DFT results

Q: What does HSE12s give for AgAuAl$_{2}$O$_{4}$(11$\bar{2}$0) (P$\bar{6}$m2, #187) (5.8 Å thick film)?
A: The computed E$_{gap}$ is 1.81 eV.